First-principles data

Calculations on monoclinic Ni₃GeSi₂ (space group P2₁/m) with HSE06 hybrid DFT yield a N(E) within ~0.4 eV of EF of 0.242 states/eV per atom.